{"formula": "Ca2Au4InGe3", "sg": "P-4m2", "xc": "r²SCAN", "incompressibility [GPa]": 81}
{"formula": "TiCuAu2", "sg": "Pmmn, no. 59", "xc": "r²SCAN", "average Bader volume of Ti [Å3]": 9.7, "average Bader volume of Cu [Å3]": 12.2, "average Bader volume of Au [Å3]": 20.1}
{"formula": "NbCoRhGa", "sg": "F-43m, no. 216", "xc": "r²SCAN", "occupation n_4s per Ga atom": 1.1, "centroid of the occupied Ga 4s PDOS (E_F = 0) [eV]": -7.79, "occupation n_4p per Ga atom": 2.5, "centroid of the occupied Ga 4p PDOS (E_F = 0) [eV]": -3.75}
{"formula": "Ga3Sn5F19", "sg": "I4cm, no. 108", "xc": "HSE06", "computed direct gap E_g^dir [eV]": 5.23, "bandgap calculated with spin–orbit coupling (SOC) [eV]": 5.05, "computed minimum direct band gap with spin-orbit coupling [eV]": 5.20}
{"formula": "Mn16SiC4", "sg": "C2/m, no. 12", "xc": "r²SCAN", "product of resistivity and electron mean free path along the least favourable axis [×10⁻¹⁶ Ω m²]": 82.2}
{"formula": "Sc2RhGe", "sg": "P21/m, no. 11", "xc": "r²SCAN", "shortest Sc–Rh distance [Å]": 2.70, "shortest Rh–Ge distance [Å]": 2.73}
{"formula": "hcp tin", "sg": "P63/mmc, no. 194", "xc": "r²SCAN", "enthalpy of formation [eV per atom]": 0.24, "experiment": "Sn (gray, Fd-3m): formation enthalpy -0.5 kcal/mol (298 K)"}
{"formula": "CoScO3", "sg": "Pnma", "xc": "r2SCAN+U", "Sc NQCC (absolute value) [MHz]": 23.2, "highest zero-field quadrupole resonance frequency of the Sc nuclei [MHz]": 4.78}
{"formula": "La2MnPd9", "sg": "P4/mmm, no. 123", "xc": "r²SCAN", "average net Bader charge per La atom [e]": 1.47, "average net Bader charge per Mn atom [e]": 0.95, "average net Bader charge per Pd atom [e]": -0.43}
{"formula": "Ca2Pd4AlSn3", "sg": "P-4m2, no. 115", "xc": "r²SCAN", "average net Bader charge per Ca atom [e]": 1.44, "average net Bader charge per Pd atom [e]": -1.16, "average net Bader charge per Al atom [e]": 1.34, "average net Bader charge per Sn atom [e]": 0.14}
{"formula": "Sr2Zn7In", "sg": "P-4m2, no. 115", "xc": "r²SCAN", "CIELAB lightness L*": 87, "a* coordinate in CIELAB color space": -8, "yellowness (b*)": 11, "CIE 1976 a,b chroma": 13}
{"formula": "Cd3Te2Se", "sg": "Cc, no. 9", "xc": "r2SCAN+rVV10", "m*_DOS (electrons) [m0]": 0.093, "conduction-band effective DOS at room temperature [cm⁻³]": 7.2e+17, "gap to the next-higher conduction band [eV]": 1.15, "m_h [m0]": 0.65, "density-of-states mass m_d* for holes [m0]": 1.1, "effective DOS N_v (T = 300 K) [cm⁻³]": 3e+19}